First-principles data

Task: estimate the RPBE on r2SCAN geometries result for one impact of a neutral 35 eV Ar atom on fluorinated monoclinic HfO2(-111) surface with 18.3 F atoms per nm² (incident along the normal, aimed at a point 0.1 Å from the middle of the widest gap between the top atoms, on a line that passes 1.73 Å from F 1.0 Å above the top and 1.85 Å from F 0.3 Å above the top, slab at 0 K, at the moment of the greatest force on the projectile) (remark: not checked against measurements; one trajectory, not a mean).
Answer: PE vs. resting slab + distant projectile 26.31 eV

Task: estimate the r2SCAN meta-GGA result for an O atom (bonded to 2 In, 1 Ga and 1 Zn; 3.95 Å from the defect) at interstitial H (charge -1; as a hydroxyl; nearest metals Ga at 2.6 Å, Zn at 2.6 Å, Zn at 2.8 Å, In at 2.9 Å and In at 3.1 Å) in InGaZnO4 in the amorphous state (remark: not checked against measurements; a learned potential made the glass; metals trap two of the electrons, and in HSE06 such forms are almost never as stable as charge +1; without the cell's charged background, about 0.2 eV higher per unit of positive charge; with the core hole its sign may differ).
Answer: O 1s binding energy shift in the initial-state approximation, relative to the O mean in the pristine film -0.53 eV and initial-state chemical shift of the O 1s XPS binding energy from the same atom's defect-free value -0.04 eV

Task: estimate the r2SCAN meta-GGA result for SiGe (F-43m) with N on 0.926% of the Si sites (2.2×10²⁰ cm⁻³) (ordered alloy, periodic array of neutral dopants, at the undoped r2SCAN lattice, no spin-orbit coupling) (remark: not checked against measurements).
Answer: calculated average minority-spin in-gap impurity band energy relative to the VBM 0.49 eV, calculated bottom of the in-gap minority-spin impurity band, measured from the valence band maximum 0.30 eV, calculated top of the spin-down (minority) in-gap impurity band, referenced to the valence band top 0.54 eV, filling fraction of the minority-spin dopant-induced band in the bandgap 24 %, proportion of the impurity-induced minority-spin gap states residing on nitrogen 12 % and total projected weight on N's neighbors of the in-gap impurity states in the minority spin channel 34 %

Task: estimate the ωB97M-V/SMD//B3LYP-D4 with no outer waters and a literature proton hydration energy result for the aqueous half-reaction [Cu(C2H8N2)(H2O)3]²⁺ + e⁻ ⇌ [Cu(C2H8N2)(H2O)]⁺ + 2 H2O (ligand, in any protonation state: ethylenediamine) (remark: this method missed its lab check; the method's mean absolute error on like measurements is 0.49 V).
Answer: E° vs SHE 0.37 V

Q: What does binary-encounter-Bethe (BEB) theory on Hartree-Fock orbitals with an ωB97M-V threshold give for gaseous Al(vinyl)Cl2 (name: dichloro(vinyl)aluminium) (remark: not checked against measurements)?
A: The electron-impact ionisation rate coefficient for Maxwellian electrons at kT = 2 eV is 2.1e-16 m³/s, the electron-impact ionisation rate coefficient for Maxwellian electrons at kT = 3 eV is 2.2e-15 m³/s, the electron-impact ionisation rate coefficient for Maxwellian electrons at kT = 5 eV is 1.6e-14 m³/s and the electron-impact ionisation rate coefficient for Maxwellian electrons at kT = 10 eV is 9e-14 m³/s.

Q: What does scalar-relativistic r2SCAN give for the vanadium–manganese neutral-atom pair in isolation (lowest-energy spin-unrestricted solution found)?
A: The S² expectation value at an internuclear distance of 1.1 Å is 0.00, the S² expectation value at an internuclear distance of 1.2 Å is 0.12, the S² expectation value at an internuclear distance of 1.3 Å is 0.16, the S² expectation value at an internuclear distance of 1.4 Å is 0.17, the S² expectation value at an internuclear distance of 1.5 Å is 0.79 and the S² expectation value at an internuclear distance of 1.6 Å is 1.58.

Task: estimate the binary-encounter-Bethe (BEB) theory on Hartree-Fock orbitals with an ωB97M-V threshold result for gaseous Pd(OH) (name: hydroxopalladium) (remark: not checked against measurements; Hartree-Fock's electronic state may differ from DFT's).
Answer: 10 eV total electron ionisation (EI) cross-section 0.0996 Å², 12 eV total electron ionisation (EI) cross-section 0.432 Å², 15 eV total electron ionisation (EI) cross-section 1.38 Å², 20 eV total electron ionisation (EI) cross-section 3.06 Å², 30 eV total electron ionisation (EI) cross-section 5.28 Å² and 50 eV total electron ionisation (EI) cross-section 7.19 Å²

Q: What does harmonic transition-state theory on RPBE//rev-vdW-DF2 give for H2O(ad) + O(ad) → 2 OH(ad) on RuAl(100) (Al termination) (remark: no saddle, as the path falls straight to the products)?
A: The log10 of the site-normalized forward rate constant in s⁻¹ at unit coverages, 200 °C is 12.9, the log10 of the site-normalized forward rate constant in s⁻¹ at unit coverages, 300 °C is 12.9, the log10 of the site-normalized forward rate constant in s⁻¹ at unit coverages, 400 °C is 13.0 and the log10 of the reverse reaction rate per site in s⁻¹ at unit coverages and 300 °C is 4.9.

Task: estimate the ωB97M-V/SMD//B3LYP-D4 with 12 explicit outer waters plus a DLPNO-CCSD(T) correction found without them result for the reaction [Cd(NH2OH)(H2O)5]²⁺ ⇌ [Cd(NH2OH)(OH)(H2O)4]⁺ + H⁺ in aqueous solution (ligand, in any protonation state: hydroxylamine) (remark: the same calculation in ωB97M-V/SMD missed its lab check; the method's mean absolute error on like measurements is 1.9 log units).
Answer: acidity constant pK_a at 25 °C 8.2

Task: estimate the ωB97M-V/C-PCM//B3LYP-D4 result for the aqueous cleavage of the Si-N bond of Si(NHSiH3)F2-NHSiH3 (a cluster model of silicon nitride) by HF2⁻ (3 further explicit waters, etchant at 1 mol/L, associative path) (remark: this method missed its lab check).
Answer: Gibbs free energy of the reactant complex relative to the separated reactants at 25 °C 27.7 kJ/mol, relative Gibbs energy of TS1 (Si-F formation, 25 °C, separated reactants taken as zero) 35.7 kJ/mol, Gibbs energy change from the separated reactants to the first intermediate (adduct) at 25 °C -0.1 kJ/mol, G(TS2, 2 H transfers) − G(separated reactants) at 25 °C 24.8 kJ/mol, relative Gibbs energy of the adduct INT2 (25 °C, separated reactants as zero) 12.0 kJ/mol and relative Gibbs energy of the third transition state (Si-F bond formation, 25 °C, separated reactants = 0) 30.1 kJ/mol

Task: estimate the DFT-LDA result for anatase TiO2 with 1 Be for Ti and 1 interstitial Be in 8 formula units (lowest arrangement found, stress-free, space group P1, the ideal anatase cell's axes a ≤ b, single domain at 0 K and fixed strain) (remark: the same calculation in r2SCAN+rVV10 missed its lab check; the cell is polar, so this may be a frozen ferroelectric's response).
Answer: dielectric constant along b between fields of ±1 MV/cm 49.0, field-induced polarization at 1 MV/cm along the b axis, for the stiffer field polarity 4.14 μC/cm², energy stored per unit volume in a 1 MV/cm field along the stiffer of the ±b directions 2.05 J/cm³, induced polarisation along the b axis at 1 MV/cm (softer polarity) 4.35 μC/cm² and b-axis energy storage density (ESD) at 1 MV/cm in the softer sense 2.19 J/cm³

Q: What does DFT (PBEsol) give for polar orthorhombic (Pca21) Hf0.5Zr0.5O2 with Lu on 3.12% of the cation sites and Ta on 3.12% of the cation sites (stress-free, one quasi-random Hf15Zr15LuTaO64 cell, single domain, axis 1 the long one and 3 along the polarization as counted from fluorite) (remark: not checked against measurements)?
A: The piezoelectric coefficient e33 is -1.43 C/m2, the piezoelectric coefficient e31 is -1.63 C/m2, the piezoelectric coefficient e32 is -1.57 C/m2, the piezoelectric coefficient e15 is -0.25 C/m2 and the piezoelectric coefficient e24 is 0.73 C/m2.